Br2 Cl4 Cs2 Te1 in I4/mmm; DFT (PBEsol); formation enthalpy: -1.35 eV per atom
strontium hexafluorotitanate in R-3m; DFT (r2SCAN); static relative permittivity: 14.5
Al1 Ge1 K1 in P-6m2; DFT-LDA (remark: doubtful: the gap is so narrow that the bands may be inverted); conduction-band effective mass: 0.29 m_0
yttrium(III) selenide in R-3c; DFT (PBEsol); static relative permittivity: 17.7
K2 Na2 O4 Pb1 in C2/m; hybrid DFT (HSE06) (remark: without LO-TO splitting); ω_max(Γ): 484 cm^-1
La2NiGaC in P4/mmm; DFT (PBEsol); incompressibility: 89 GPa
cobalt aluminide in P6/mmm; PBEsol+DMFT; long-time d-shell moment in the paramagnet (maximum over sites): 0.514 μB; maximum equal-time d-shell moment: 1.440 μB; quasiparticle mass renormalisation: 1.825
Nb1 Pt2 in Immm, -1.6% equibiaxial strain in (001); hybrid DFT (HSE06); N(E) within ~0.2 eV of EF: 0.378 states/eV per atom; Fermi velocity averaged over the Fermi surface: 8.522 10⁵ m/s; ΔE vs. the undeformed cell: 13.17 meV per atom; average of the two in-plane principal stresses (tension taken as positive): -8.677 GPa
La2 Pd1 Zn1 in Amm2; PET-OMAD-S (machine-learned potential) (remark: doubtful: it relaxed to a cell whose proportions differ from the given one's by over 8%); V/N: 25.1 Å3/atom
Mo3 Te8 W1 in Imm2; optB88-vdW (remark: doubtful); conduction-band effective mass: 0.53 m_0
Al1 Au2 Ga1 Se4 in I-42m; PBE0+SOC; theoretical band gap: 0.98 eV
Hf4 Si4 Ta1 W3 in I-42m, (001)-plane biaxial strain: -2.25%, cell clamped out of plane; mTASK (remark: doubtful); N(E) within ~0.4 eV of EF: 0.376 states/eV per atom
NbTiSi in I4/mmm; DFT (r2SCAN); N(E) within ~0.4 eV of EF: 0.612 states/eV per atom
Hg4 S1 Se4 Zn1 in R3m, lattice fixed to that of Cd4ZnSSe4; SCAN; theoretical band gap: 0.00 eV
Ca1 Hf2 O7 Zr1 in C2, (001)-plane biaxial strain: +2%, cell clamped out of plane; PET-MAD-S 1.6 (machine-learned potential); lowest optical-branch frequency at the BZ center (negative for an imaginary mode): 59.44 cm^-1
Al4 Sc1 Ta1 in F-43m; RPA@r2SCAN; formation enthalpy: -0.36 eV per atom